DFT results

Formula	Symmetry	System	Functional	Remark	Result
MgO	Fm-3m	F on O's site next to a vacancy of Mg, charge 0, spin 1/2, about C4v symmetry, nucleus: Mg with 6 O at 2.01 to 2.23 Å, 2.23 Å from the atom with the most spin	DFT-HSE06	HSE06, which gave the structure, may spread the hole too far; the isotropic part lacks core polarization	smallest-magnitude principal value of the ²⁵Mg hyperfine tensor 3.89 MHz; ²⁵Mg HFC principal component Aii (middle in magnitude) 6.39 MHz; largest-magnitude ²⁵Mg A-tensor eigenvalue 6.39 MHz
RhAl (rhodium aluminide)	#221	Y impurity, chemical potentials bounded by the elemental phases or spontaneous vacancy formation, competing compounds not considered	optB86b-vdW on r²SCAN geometries	the same calculation in r2SCAN missed its lab check; may not be converged with the cell's size; this route is in doubt	equilibrium Ea for Rh-vacancy-assisted diffusion from the ground-state site, Rh-rich 9.18 eV; Q (V_Rh mechanism, equilibrium, Al-rich, from the most stable site) 3.98 eV
HNMe2 adsorbed on GaAs(110), with one OH on each top Ga and one H on each top As	-	coverage 0.74 per nm², intact	r²SCAN+rVV10	the surface is metastable, as it has a lower form; at best metastable, as a reacted form is lower in r2SCAN+rVV10; a bond of the surface opens	Bader net charge on the adsorbed molecule or its fragments 0.16 e; adsorbate-induced shift of the vacuum level -0.80 eV
amorphous LaAlO3	-	reaction Al-O + HCl → Al-Cl + H-O of one molecule with one Al-O bond, at one 1.79 Å bond picked as typical, with the attacked Al bonded to 4 O, and the leaving O to 2 Al and 1 La at angles of 93° and 126° to the bond	PBE0-D3(BJ) on r²SCAN+rVV10 geometries	the same calculation in r2SCAN+rVV10 missed its lab check on reaction energies; a learned potential made the glass; other bonds change too; the search is unsure in glasses with a metal; the molecule falls apart with no barrier; the attacked bond doesn't fully break	overall reaction energy from the free gas molecule and guest-free glass to the product (negative if downhill) 0.93 eV
an O vacancy near the interface of HfO2 on GaN(0001)	-	4.7 Å into the amorphous HfO2 from interface 2, the N face, (000-1), of GaN against HfO2, at a site bonded to 3 Hf	HISS	one site in one model; one charge is only metastable; not converged with the cell's size; a lower structure may be missing; the same calculation in HSE06 missed its lab check	ε(+2/+1) − E_VBM, GaN 4.11 eV
clean InN (101̄0)	-	reaction GaCl3(g) → GaCl2* + Cl* (dissociative adsorption; GaCl2 goes to the In atom and Cl to the N atom) at two top atoms that face each other across a trough (bare In and bare N), 1.61 nm² surface cell	transition-state theory on RPBE//r²SCAN+rVV10	r2SCAN+rVV10 missed its lab check on barriers; a carrier lies partly on the slab's underside	log10(k/s⁻¹) from the adsorbed state at 400 °C -1.5; log10(k/s⁻¹) from the adsorbed state at 550 °C 1.3; log10(k/s⁻¹) from the adsorbed state at 700 °C 3.1
the first transition state in the aqueous cleavage of the Ge-O bond of Ge(OH)3-OGe(OH)3 (a cluster model of GeO2) by oxalic acid	-	3 further explicit waters, etchant at 1 mol/L, associative path; at this point: Ge-O forms	B3LYP-D4/C-PCM	-	interatomic distance r(Ge-O) for the bond to the departing group 1.784 Å; modulus of the imaginary frequency ωi 75 cm-1; Ge-O distance (forming bond) 2.491 Å; angle between the incoming and leaving groups at the reaction center 85 °
bare Ru(0001) surface	-	band of the skeletal bend at B bonded to two F and Ru (mixed with the Ru-F stretch of F bonded to B and Ru; the higher in wavenumber of 2 such; one mode per cell) at the reacting site before the step F* + BF2* → BF3 (earlier: BF3 dissociates at its bond to F), cell area 1.0 nm²	DFT-PBEsol	such values missed their lab check in r2SCAN+rVV10	ω_harm 550 cm-1
β-phase Si₃N₄(0001) at coverages of 6.0 NH₂ nm⁻² and 6.0 NH nm⁻²	-	reaction N-SiH2(NMe2)* + NH3 → N-SiH2(NH2)* + HNMe2 (co-reactant's ligand exchange; following N-H* + SiH2(NMe2)2 → N-SiH2(NMe2)* + HNMe2; the grafted Si is bonded to one NH of the surface), 1.50 nm² supercell	HSE06-D3(BJ)//r²SCAN+rVV10	r2SCAN+rVV10 missed its lab check on barriers	forward barrier from the adsorbed state 1.46 eV; saddle-point energy relative to the reactant asymptote 1.17 eV; reverse barrier from the adsorbed products 1.30 eV
MoSi₂ (moly disilicide)	#139	Siᵢ center, non-split, open-site interstitial, lowest E_f of those found	RPBE + dilute-defect thermodynamics	not checked against measurements; may not be converged with the cell's size	apparent defect formation energy at 300 °C, stoichiometric composition 4.87 eV; apparent activation energy of defect formation at 300 °C for a 0.2 at.% Mo excess 6.49 eV; apparent activation energy of defect formation at 300 °C for a 0.2 at.% Si excess 3.82 eV
amorphous In-Ga-Zn oxide (In:Ga:Zn = 1:1:2)	-	O atom (bonded to 4 Zn at 1.93 to 2.06 Å), defect-free, quenched sample 8	LAK on r²SCAN geometries	such values missed their lab check; a learned potential made the glass	¹⁷O quadrupolar coupling constant C_Q -2.53 MHz
the reaction Zr(MeCp)2(CH3)* → Zr(MeCp)(CH3)* + (MeCp)* on Al-terminated D023-ZrAl3(110)	-	-	harmonic transition-state theory on r²SCAN+rVV10//rev-vdW-DF2	the same calculation in rev-vdW-DF2 missed its lab check on barriers; the barrier may be far too high, as the path may not begin at the reactant's lowest pose; an earlier saddle may be higher	log10 k_fwd (s⁻¹) at 200 °C 4.4; log10 k_fwd (s⁻¹) at 300 °C 6.0; log10 k_fwd (s⁻¹) at 400 °C 7.2; log10 of the reverse reaction rate per site in s⁻¹ at unit coverages and 300 °C 0.6
ZrSi₂ (zirconium disilicide)	#63	Cr(Zr) center	DFT-r2SCAN	not checked against measurements; may not be converged with the cell's size	solution energy of Cr relative to bulk Cr and bulk Zr 2.90 eV
an O vacancy with added N near the interface of Al2O3 on Al0.25Ga0.75N(0001)	-	1.1 Å into the amorphous Al2O3 from interface 2, the N face, (000-1), of Al0.25Ga0.75N against Al2O3	DFT-r2SCAN	one site in one model; the same calculation in HSE06 missed its lab check	ε(+1/0) − E_VBM, Al₀.₂₅Ga₀.₇₅N 0.17 eV; ε(0/-1) − E_VBM, Al₀.₂₅Ga₀.₇₅N 1.64 eV
tetragonal P4mm PbTiO₃(001) ferroelectric capacitor with Fe(001) electrodes under short-circuit boundary conditions	-	17 cation planes thick, ending in PbO, bcc Fe strained to fit the film, abrupt single-domain model, at the interface that the polarization points toward	r²SCAN+rVV10	not checked against measurements	areal number density of film O to electrode Fe contacts 6.6 per nm²; min. contact length (film O to electrode Fe) 2.21 Å; average O(film)–Fe(electrode) bond length 2.21 Å; areal number density of film Pb to electrode Fe contacts 6.6 per nm²; min. contact length (film Pb to electrode Fe) 2.56 Å; average Pb(film)–Fe(electrode) bond length 2.56 Å
amorphous HfO₂ surface model (OH coverage = 6.7 nm⁻²)	-	band of the antisymmetric Hf-O stretch of OH bonded to two Hf (mixed with the bend of OH bonded to two Hf; the higher in wavenumber of 2 such; one mode per cell) at the reacting site before the step O-HfCl3* + H2O → O-HfCl2(OH)* + HCl (earlier: HfCl4 binds at O-H and loses Cl as HCl), cell area 1.2 nm²	r²SCAN+rVV10	such values missed their lab check in r2SCAN+rVV10; one small patch, and a learned potential made the glass; less sure, as it couples to atoms that were held	ω_harm 621 cm-1
scission of surface-bound SiI₂CH₂CHCH₂ into surface-bound CH₂CHCH₂ and SiI₂ on the Co/Si termination of CoSi₂(110)	-	-	harmonic transition-state theory on optB88-vdW//rev-vdW-DF2	the same calculation in rev-vdW-DF2 missed its lab check on barriers; no saddle, and the path may rise further	log10 k_fwd (s⁻¹) at 200 °C 3.2; log10 k_fwd (s⁻¹) at 300 °C 5.2; log10 k_fwd (s⁻¹) at 400 °C 6.5
one Al adatom on unsupported puckered single-layer GeS	-	-	DFT-HSE06	the same atoms are lower as another defect; such values missed their lab check	(1+/0) CTL above the VBM 1.55 eV; (1+/0) CTL below the CBM 0.91 eV; position of the +1/0 defect transition level relative to E_vac -4.04 eV; (0/1−) CTL above the VBM 1.64 eV; (0/1−) CTL below the CBM 0.82 eV; position of the 0/-1 defect transition level relative to E_vac -3.96 eV
fluorinated wurtzite ZnO(0001) with 5.6 bridging F per nm²	-	etch step *ZnF2 + *O + HF(g) + HF(g) → *ZnF2-F + *O-H + HF(g), where F is shared with Zn and Zn (HF splitting its H-F bond over ZnF2 and O, with a second HF as the proton's relay), 1.08 nm² surface cell	HSE06-D3(BJ)//r²SCAN+rVV10	not checked against measurements; the polar slab has an unscreened field	energy change on co-adsorbing the two unreacted molecules (negative means bound) -1.78 eV; overall reaction energy at the best site identified (reactants and products both separated) -0.82 eV
dissociation of aqueous [Ag(C₂HO₄)(H₂O)₂] into H⁺ and [Ag(C₂O₄)(H₂O)₂]⁻	-	ligand, in any protonation state: oxalate	PBE0-D3(BJ)/SMD//B3LYP-D4 with no outer waters and a literature proton hydration energy	the same calculation in ωB97M-V/SMD missed its lab check; the method's mean absolute error on like measurements is 4.1 log units	pK_a at 25 °C 6.2
Be-Sn codoped zincblende AlN with 8.33% and 8.33% of the cations replaced, respectively	-	stress-free, Al₄₀Be₄Sn₄N₄₈ SQS supercell, one configuration	HSE06 on r²SCAN+rVV10 geometries	not checked against measurements	VBO vs. wurtzite phase, anion-site alignment 0.02 eV; conduction band minimum relative to that of the wurtzite phase, anion-aligned -0.04 eV
pristine Ti(0001)	-	O atom (bonded to 6 Ti of the surface) of reacted Mo(CO)6 (split into C4MoO4 (on Ti), C (on Ti), O (on Ti) and CO (on Ti)), 0.84 nm⁻² coverage	RPBE ΔSCF on r²SCAN+rVV10 geometries	its lab check passed, but had no case like this; other products may be lower	O 1s BE (vs. EF, one-point calibration to experiment) 531.82 eV
wurtzite aluminium nitride	-	Y(Al)–Vac(N) center, charge -1, spin 1, about Cs symmetry, nucleus: Al with 3 N at 1.90 to 1.95 Å, 2.85 Å from the atom with the most spin	DD-PBE0 on HSE06 geometries	the ground state is unsure; the isotropic part lacks core polarization	isotropic ²⁷Al HFCC 138 MHz; axial part b of the aluminum-27 hyperfine interaction (A∥ = A_iso + 2b) 9.48 MHz
CuBr (bulk)	F-43m	etch reaction CuBr(s) + Hacac(g) → Cu(acac)(g) + HBr(g)	r²SCAN+rVV10	-	overall ΔE per removed atom 2.92 eV